First-principles data

r2SCAN run on Na9Li16Lu6Ir5 in P4mm finished: ρ = 4.49 g/cm3, E_compound − E_competing phases = 28 meV/atom, atomization energy per atom = 2.96 eV/atom, density of states at the Fermi energy = 0.44 per eV per atom
r2SCAN run on Cs₂TlBiF₆ in Fm3̄m finished: ρ = 5.62 g/cm3, E_compound − E_competing phases = 26 meV/atom, atomization energy per atom = 3.70 eV/atom
r2SCAN run on AcBiO2Se in Amm2 finished: ρ = 8.35 g/cm3, E_compound − E_competing phases = 37 meV/atom, atomization energy per atom = 4.98 eV/atom
r²SCAN+rVV10 run on Cs3RbAgAu3 in R-3m finished: ρ = 6.70 g/cm3, E_compound − E_competing phases = 62 meV/atom, atomization energy per atom = 2.40 eV/atom, density of states at the Fermi energy = 0.01 per eV per atom